According to HSE06, intrinsic part, bands filled at 300 K, SnPa2Th2N4Te (P4/mmm, tetragonal) has a spin Hall conductivity σ_SH from the HSE06 hybrid functional of -64 ħ/e S/cm and a HSE06 spin Hall conductivity with spin polarization parallel to the spin current of 102 ħ/e S/cm.

At the HSE06, intrinsic part, bands filled at 300 K level, Hf3CS2 (P6_3/mmc, hexagonal) shows a spin Hall conductivity σ_SH from the HSE06 hybrid functional of -461 ħ/e S/cm and a HSE06 spin Hall conductivity with spin polarization parallel to the spin current of 93 ħ/e S/cm.

At the HSE06, intrinsic part, bands filled at 300 K level, PbTe2 (I4/mcm) shows a spin Hall conductivity σ_SH from the HSE06 hybrid functional of 2 ħ/e S/cm and a HSE06 spin Hall conductivity with spin polarization parallel to the spin current of 54 ħ/e S/cm.

At the HSE06, intrinsic part, bands filled at 300 K level, Bi6CdTe4 (P-3m1) shows a spin Hall conductivity σ_SH from the HSE06 hybrid functional of 283 ħ/e S/cm and a HSE06 spin Hall conductivity with spin polarization parallel to the spin current of 181 ħ/e S/cm.